First-principles data

| Compound | Theory | Result |
|---|---|---|
| rhombohedral AlF3 (0001) covered by monoclinic Ta2O5 (100) | r²SCAN+rVV10 with HSE06 band edges | band offset VBM(film) − VBM(substrate) 3.67 eV; band offset CBM(film) − CBM(substrate) -2.39 eV |
| hexagonal close-packed Lu (10-11) deposited on cubic BaSe (100) | r²SCAN+rVV10 | minimum atom–atom distance between film and substrate 2.86 Å; interface dipole 1.21 eV |